First-principles data

DFT (PBEsol) predicts that KMg2Ga (F-43m) has a B0 of 24 GPa.
DFT (PBE) predicts that rhombohedral LiCuHBr (R3m) has a B0 of 28 GPa.